At the DFT-LDA level, K$_{2}$PtSeS in C2/c, #15 shows a mixing enthalpy with respect to Immm K$_{2}$PtSe$_{2}$ and Immm K$_{2}$PtS$_{2}$ of 7.894 meV atom⁻¹.